Computed values

| Formula | Symmetry | System | Functional | Result |
|---|---|---|---|---|
| Cu1 Mg5 O6 | C2, No. 5 | temperature: 300 | Boltzmann equation in PET-OMat, on a structure that the potential relaxed and DFT didn't | mean width of the phonons, as a share of their frequency, at 300 K by the Boltzmann equation in a learned potential 1.28 %; share of the lattice thermal conductivity that is tunnelling between modes at 300 K by the Boltzmann equation in a learned potential 14.18 %; share of the heat-carrying phonons' scattering that is by four-phonon collisions at 300 K by the Boltzmann equation in a learned potential 8.1 %; free path beyond which half of the heat is carried at 300 K by the Boltzmann equation in a learned potential 8.1 nm |
| Ge1 I3 P1 Sb2 Te1 | R3m, No. 160 | - | rev-vdW-DF2 | net moment 0.00 μB per atom |
| Mg1 N3 Zr2 | Cmmm, No. 65 | - | r²SCAN | shear modulus 170 GPa; Young's modulus 411 GPa |
| Zn2HfTiN4 | Pc | - | at 0 K, r2SCAN | largest clamped Pockels coefficient r 22.97 pm/V; largest clamped n³r over the permittivity along the field 10.72 pm/V; clamped n³r in the best direction 613.9 pm/V |
| Fe5Co7Si4 | P-43m | - | r²SCAN | density 7.65 g/cm³; energy above competing phases -1 meV/atom; cohesive energy 5.10 eV/atom; states at Fermi level 0.17 per eV per atom |
| Al1 B2 Co1 O6 | P2/c, No. 13 | (11-2) face, treated as non-magnetic | r²SCAN | ionization potential 7.10 eV |
| Ga1 O1 | P6$_3$/mmc, No. 194 | - | r2SCAN with independent particles and HSE06's gap, at 589 nm | birefringence at 589 nm, if that lies below the direct gap 0.088; refractive index at 589 nm, if that lies below the direct gap 2.28 |
| Cu2 Ga1 Li1 S4 | I-4, No. 82 | - | r²SCAN | least plasma energy over polarisations 2.68 eV; ratio of the second-greatest to the greatest of the three principal plasma energies 0.87; share of sunlight that a flat surface absorbs 64 %; transmittance of daylight through a film 200 nm thick 13 %; plasmonic quality −ε1/ε2 at 555 nm 0.00; reflectance at 555 nm 6 % |
| Ag2HgO2 | P21/c | - | r2SCAN+rVV10 | energy of formation -0.21 eV per atom |
| Ca7 O1 Si3 | Cmcm, No. 63 | - | r²SCAN | energy of formation -0.92 eV per atom |
| C14 MgCo$_2$ | P6$_3$/mmc, No. 194 | j: 1.25, double counting: fixed, bands: r2scan, kelvin: 600 | r2SCAN+DMFT at 600 K with J = 1.25 eV and a fixed double counting | resistivity's change with a tenth of the assumed scattering rate 43 %; paramagnet's power factor at 600 K by DMFT 0.1 μW/(cm K²); paramagnet's electronic thermal conductivity at 600 K by DMFT 20.0 W/(m K) |
| Ge1 O4 Si1 | P2/c, No. 13 | (011) face | r²SCAN | surface energy 1.53 J/m² |